DFT results

## tetragonal SnAuCu (No. 139), +1.5% [110] uniaxial strain
PBEsol results
remark: without LO-TO splitting
highest optical phonon frequency at Γ: 183 cm-1

## tetragonal CoMgGe (No. 129)
LDA results
remark: without LO-TO splitting
highest optical phonon frequency at Γ: 310 cm-1

## trigonal Mg5CaAs4 (No. 164)
r2SCAN results
remark: without LO-TO splitting
highest optical phonon frequency at Γ: 290 cm-1

## rhombohedral Hf2PSe2 (No. 166)
rVV10 results
remark: without LO-TO splitting
highest optical phonon frequency at Γ: 354 cm-1